1. Zn$_2$SnO$_4$ (P$_{4122}$) doped with Ge on 3.12% of the Zn sites (7.7×10²⁰ cm⁻³), periodic array of neutral dopants, site beside 6 O, at the undoped r2SCAN lattice, site symmetry 2, no spin-orbit coupling: TASK on r2SCAN geometries (remark: not checked against measurements; another form is close in energy, and other methods may prefer it; the Fermi level is uncertain) Fermi level relative to the conduction band minimum 1.296 eV